First-principles data

* copper zinc silicon sulfide in #31, I on the S site (site 1 of 3), I doping level: 6.25%: DFT (LDA) calculated largest energy gap near the Fermi level 0.824 eV, calculated occupied-unoccupied gap 0.000 eV; vs lab value: undoped Cu2ZnSiS4 (orthorhombic, wurtzite-derived, Pmn21): band gap = 3.25 eV
* rubidium permanganate in #62, Re on the Mn site, on 1 of 4 sublattice sites: DFT-r2SCAN calculated largest energy gap near the Fermi level 2.433 eV, calculated occupied-unoccupied gap 2.433 eV